crystal	symmetry	system	functional	remark	result
MnFe2Pt2Ni5	P4/mmm	Au incorporated on the Ni sublattice (next to 4 Fe, 4 Ni and 4 Pt), 20% Au substitution	TM	-	density of states within about 0.4 eV of the Fermi energy 1.046 states/eV per atom; spin polarization near the Fermi level -34.91 %; total spin magnetic moment of the cell 12.29 Bohr magnetons; highest spin moment of any atom 3.465 Bohr magnetons
PdNiSb	F-43m	(110) surface, 10.4 Å thick layer	WC	doubtful: it includes the strain energy of another functional's geometry	surface energy per unit area 1.34 J m⁻²
PbZrO3	Pbam	Ge substituting for Pb (8-fold site), 1 in 8	PBEsol	-	substitutional energy 0.29 eV
NaGeBiTe3	P3m1	(11-20) surface, 8.6 Å thick layer	r2SCAN	-	E_vac − E_VBM 4.69 eV